Simulation summary

1. BaLaMgNbO<sub>6</sub> in F-43m, No. 216: r2SCAN shifted to the HSE06 gap lowest photon energy with direct absorption coefficient α<sub>dir</sub> ≥ 10 μm⁻¹ 5.12 eV, direct-transition absorption coefficient α(589 nm) 0.00 per μm, photovoltaic efficiency limit of a 0.5 μm film from direct optical transitions 0.0 %